Calculated properties

Crystal & Symmetry & Case & Functional & Result \\
\hline
SbAs$_2$ & C2/m & - & r2SCAN+rVV10 & energy of exfoliation 19.6 meV/Å²; layer exfoliation energy (ΔE$_{exf}$) 132 meV per atom; E$_{exf}$ (unrelaxed layer) 31.0 meV/Å²; ionization potential (IP) of the isolated layer 4.79 eV \\
MgZnSe$_2$ & P3m1 & Se self-interstitial & r2SCAN+rVV10 with HSE06 band edges & (1+/2+) double donor level above the valence band 0.23 eV; (1+/2+) double donor level below the conduction band 2.54 eV; (0/1+) donor level above the valence band 0.56 eV; (0/1+) donor level below the conduction band 2.22 eV; (2−/0) transition level above the valence band 2.60 eV; (2−/0) transition level below the conduction band 0.18 eV \\